DFT results

Within MACE-MPA-0+D3(BJ) (machine-learned potential), 1T-hafnium diselenide (under biaxial strain of +2% in the (0001) plane) is found to have an energy relative to the unstrained cell of 7.237 meV/atom and a mean in-plane stress, positive in tension of 2.340 GPa.
Within PET-OMat-S (machine-learned potential), hafnium chromium arsenide (HfCrAs4) in No. 8 is found to have a shear modulus (Hill average) of 58.07 GPa, a Young's modulus (Hill average) of 150.3 GPa, a Poisson's ratio (Hill average) of 0.294, a longitudinal speed of sound in a polycrystal of 4.917 km/s, a transverse speed of sound in a polycrystal of 2.657 km/s and an elastic Debye temperature of 337.9 K.
Within DFT-PBE, cesium lead zinc bromide (Cs2PbZnBr6) in No. 87 is found to have a lattice constant a of 7.976 Å, a lattice constant c of 11.42 Å, a density of 4.652 g/cm³ and a mean distance to the nearest neighbour of 2.930 Å.
Within r²SCAN+rVV10, TiPBr in No. 187 (under biaxial strain of -0.75% in the (0001) plane) is found to have an energy relative to the unstrained cell of 1.473 meV/atom and a mean in-plane stress, positive in tension of -1.206 GPa.
Within DFT-PBEsol, Sn2SSe in No. 123 is found to have a volume of 25.0 Å³/atom.
Within DFT-PBE, In3P2As in No. 44 is found to have a bulk modulus of 54 GPa.
Within DFT-PBEsol, potassium scandium titanium oxide (KScTi2O6) in No. 123 is found to have a lowest optical phonon at the zone centre (negative if imaginary) of -265.3 cm⁻¹.
CrB (chromium monoboride) in No. 63 (ε_[010] = -2%, uniaxial) was studied in DFT (r2SCAN) (remark: without LO-TO splitting), where its top optical phonon equals 836 cm-1.
Within PET-OMat-S (machine-learned potential), Ag2Sn3 in P-3m1 (-3% uniaxial strain along [11-20]) (remark: doubtful: it relaxed to a cell whose proportions differ from the given one's by over 8%) is found to have a volume of 25.1 Å³/atom.
PbCd2SeTe2 in No. 44 was studied in DFT-PBEsol, where its mean electron mass equals 0.32 m_e.
tungsten rhenium telluride (WReTe4) in No. 6 was studied in optB88-vdW, where its energy of formation equals 0.00 eV/atom.
platinum silver nickel silicide (PtAg2NiSi4) in No. 6 was studied in MACE-MPA-0 (machine-learned potential), where its shear modulus (Hill average) equals 25.94 GPa, its Young's modulus (Hill average) equals 69.90 GPa, its Poisson's ratio (Hill average) equals 0.347, its longitudinal speed of sound in a polycrystal equals 3.966 km/s, its transverse speed of sound in a polycrystal equals 1.918 km/s and its elastic Debye temperature equals 249.0 K.